First-principles data

An ultrathin sheet of WMoS4 (on the lattice of WMoSe4) was studied in HSE06@PBE, where its ionization energy equals 5.75 eV.

An ultrathin sheet of PtSSe was studied in MS2 (remark: doubtful), where its ionization energy equals 5.84 eV.

An ultrathin sheet of BiSbSe3 was studied in GGA-PBE, where its ionization energy equals 5.64 eV.

A sheet of WTe2 was studied in RPBE, where its ionization energy equals 4.56 eV.

An ultrathin sheet of Ga4Se3S was studied in GGA-PBE (remark: doubtful), where its ionization energy equals 5.92 eV.

An ultrathin sheet of CdI2 was studied in GGA-PBE, where its ionization energy equals 6.23 eV.

Within GGA-PBE, an ultrathin sheet of GeTe is found to have an ionization energy of 4.26 eV.

An ultrathin sheet of BiInSe3 was studied in PBE+D3(BJ) (remark: doubtful), where its ionization energy equals 5.72 eV.